formula & symmetry & case & theory & result \\
\hline
CoO$_2$H & Pmn2$_1$ & nonmagnetic calculation & r2SCAN & theoretical E$_{gap}$ 1.22 eV \\
ZrSe$_3$ & P2$_1$/m & - & diffusion Monte Carlo on cohesion (with LDA's fixed nodes, against r2SCAN+rVV10) & diffusion Monte Carlo correction to the cohesive energy -0.07 eV per atom \\
TaCrF$_7$ & C2/c & - & r2SCAN+U & enthalpy of formation -3.22 eV per atom \\
rock-salt BaO & Fm$\bar{3}$m & - & HSEsol & net magnetic moment μ 0.00 μ_B/atom \\
BaThO3 & R-3c & - & PBEsol, harmonic & minimum PBEsol ω$_{opt}$ at Γ (< 0 if imaginary) -48 cm^-1; ω$_{max}$(Γ) (PBEsol, no NAC) 689 cm^-1; PBEsol frequency of the softest cell-doubling mode (negative values denote imaginary modes) -25 cm^-1; most negative phonon frequency (PBEsol, 0 if no imaginary modes) -48 cm^-1; maximum lattice vibrational frequency at the PBEsol level 689 cm^-1 \\
Fe3O5 & Cmcm & - & r2SCAN+U & volumetric mass density 4.54 g/cm^3; decomposition energy ΔE$_d$ (compound minus competing phases) 88 meV atom⁻¹; density of states at the Fermi energy 0.07 per eV per atom \\
PdMgSi$_2$S$_6$ & C2/m & - & HSE06 & theoretical direct band gap 2.62 eV \\
ZnRb$_2$SiS$_4$ & C2 & - & r2SCAN+rVV10 & enthalpy of formation -1.22 eV per atom \\